Calculated properties

Within r2SCAN+rVV10, Ag8MnIn7Te12Se3I (space group P1) is found to have a B0 of 42 GPa.